Simulation summary

Q: What does r2SCAN+rVV10 give for the reaction Te-O + HF → Te-F + H-O of one molecule with one Te-O bond in a-TeO2 (post-reaction structure for one scissile bond (2.13 Å, chosen for a low TS), attacked Te center bound to 4 O, leaving-group O to 2 Te at 112° to the scissile bond) (remark: a learned potential made the glass; the molecule splits at another bond first)?
A: The Bader charge of the attacked Te is 2.30 e, the Bader charge of the leaving O is -1.22 e, the Bader charge of the molecule's F is -0.78 e and the Bader charge of the transferred H is 0.66 e.

Task: estimate the hybrid DFT (HSE06) result for a regular Ga atom (as a self-trapping site) near the interface of amorphous SiO2 on amorphous InGaZnO4 (5.4 Å into the amorphous InGaZnO4 from interface 1, at a site bonded to 4 O, Fermi level at the VBM of amorphous InGaZnO4) (remark: one site in one model; not checked against measurements).
Answer: formation energy from the neutral site as built (charge 0) 0.00 eV

Q: What does PBEsol on r2SCAN+rVV10 geometries give for a polar o-phase (Pca21) Hf0.5Zr0.5O2 (010) film with 6 layers of metal ions and vacuum on both sides (polar axis c, Hf and Zr in alternate planes, 2×1 cell, bare, doped with 2 Y for Hf and 1 O vacancy per 53 Å² cell, dopants in the second cation layer) (remark: the same calculation in r2SCAN+rVV10 missed its lab check; includes a move of the O vacancy to the surface; includes a rearrangement of a face with the dopants in the middle)?
A: The segregation energy from the film's middle (negative if favorable) is 0.094 eV per Y.

Q: What does LAK on r2SCAN geometries give for a Zn atom (bonded to 4 O; 2.65 Å from the defect) at an O vacancy holding one H (charge -1; as H on metal; the missing O was bonded to 3 Ga; nearest metals Ga at 1.9 Å, Ga at 2.0 Å, Ga at 2.5 Å, Ga at 2.9 Å and Zn at 3.0 Å) in amorphous Ga-Zn-O with Ga:Zn = 5:1 (remark: such values missed their lab check; a learned potential made the glass; metals trap two of the electrons; includes a lasting rearrangement of the glass)?
A: The quadrupole coupling C_Q of ⁶⁷Zn is -19.1 MHz.

Task: estimate the r2SCAN + T-matrix and Boltzmann transport result for Al_Si in beta-Si3N4 (P6_3/m, #176) (charge state q = 0, spin S = 1/2, defect density 1×10²⁰ cm⁻³, relaxation time approximation at 300 K) (remark: this method missed its lab check; leaves out scattering by the defect's spin or reorientation; this method makes the pure crystal's conductivity far too high; sensitive to a small gap between the defect's levels).
Answer: phonon frequency (below which 50% of the heat is carried) 3.8 THz and phonon mean free path (below which 50% of the heat is carried) 360 nm

Task: estimate the LAK on r2SCAN geometries result for ZnO (P63mc) with Ge on 2.08% of the Zn sites (8.8×10²⁰ cm⁻³) (periodic array of neutral dopants, at the undoped r2SCAN lattice, site symmetry 3m, no spin-orbit coupling) (remark: the same calculation in HSE06 missed its lab check; the Fermi level is uncertain).
Answer: Fermi level above the valence band edge 2.778 eV and rise of the absorption edge 1.494 eV

Task: estimate the RPBE//rev-vdW-DF2 result for Cu(hfac)2 adsorbed on Al/Cu-terminated θ-CuAl2(101) (hfac: hexafluoroacetylacetonate) (remark: the same calculation in rev-vdW-DF2 missed its lab check on binding energies; a bond is so stretched that an adsorbate may be little more than its pieces; some starts fell apart, so it may be short-lived).
Answer: harmonic free energy of adsorption at 10 Pa (200 °C) -0.20 eV, harmonic free energy of adsorption at 10 Pa (300 °C) 0.09 eV and harmonic free energy of adsorption at 10 Pa (400 °C) 0.38 eV

Task: estimate the rev-vdW-DF2 result for the bond scission of adsorbed CH3CCH that gives CH2CCH* and H* on rhodium (100).
Answer: C-H distance in the transition state (breaking bond) 1.51 Å, magnitude of the transition state's imaginary frequency (rigid slab) 836 cm-1, net Bader charge on the adsorbate in the transition state -0.30 e and zero-point correction to the forward barrier -0.14 eV